DFT results

Formula  Symmetry  Case  Functional  Remark  Result
α-quartz SiO₂  -  Hᵢ-P_Si complex, N↑ − N↓ equivalent to 1 μB at q = +1 and 0 μB at q = 0, higher-lying local minimum at q = +1  HSE06 hybrid DFT  one charge is never the lowest (negative U); other motions may carry the capture; the carrier changes its orbital on the way; one vibration describes it poorly; such barriers missed their lab check, and real ones can be far lower  Marcus barrier for electron capture in charge state +1 0.32 eV
rutile TiO2  P42/mnm  Zn on Ti's site, net spin 1 μB at charge -1 and 0 μB at charge -2  HSE06 hybrid DFT  one charge is never the lowest (negative U); depends on the cell's size; from an extrapolated curve; such barriers missed their lab check, and real ones can be far lower  Marcus barrier for electron capture in charge state -1 0.53 eV
baddeleyite (ZrO₂)  -  As_O, at the O site with 3 Zr neighbors (average distance 2.09 Å), spin moment 1 μB in the +6 charge state and 0 μB in the +5 charge state, with the +6 charge state in a metastable structure  r2SCAN meta-GGA  it has rearranged away from the named sites; one charge is never the lowest (negative U); an unsure charge correction; one charge would lose its carrier to a band; the host also self-traps holes; from an extrapolated curve; such barriers missed their lab check, and real ones can be far lower  Marcus barrier for valence-band hole capture by the +5 charge state 0.68 eV
wurtzite GaN  P63mc  Ca on Ga's site next to P on N's site, net spin 0 μB at charge +3 and 1 μB at charge +2, in a metastable form at charge +2  DD-r²SCAN  it has rearranged away from the named sites; one charge is never the lowest (negative U); the same atoms are lower as another defect; a lower electronic state was found; the carrier changes its orbital on the way; one vibration describes it poorly; such barriers missed their lab check, and real ones can be far lower  Marcus barrier for electron capture in charge state +3 0.10 eV; classical hole capture barrier at charge +2 from the configuration coordinate diagram 0.69 eV; Marcus barrier for valence-band hole capture by the +2 charge state 0.14 eV